{"formula": "hexagonal Y2TeS", "sg": "P63/mmc, hexagonal", "xc": "DFT-PBEsol", "elastic stiffness constant C33 [GPa]": 140.4, "elastic stiffness constant C44 [GPa]": 74.77, "ν_VRH": 0.262, "longitudinal sound speed in the polycrystalline material [km/s]": 5.020, "transverse sound velocity vt of the polycrystalline aggregate [km/s]": 2.852, "Debye temperature (elastic) [K]": 327.7}